compound & case & functional & remark & ΔZPE of reaction (vs. free molecule + bare glass) [eV] \\
\hline
amorphous SiBCN with 8% H (modelled as Si28B24N54C8H10) & reaction Si-N + HBr → Si-Br + H-N of one molecule with one Si-N bond, at one 1.66 Å bond picked as typical, with the attacked Si bonded to 3 N and 1 C, and the leaving N to 1 B and 1 Si at an angle of 144° to the bond & r2SCAN+rVV10 & the glass is a bond-switching model; other bonds change too; this glass's gap and easiest reactions may be those of defects; the molecule splits at another bond first; the attacked bond doesn't fully break & 0.19 \\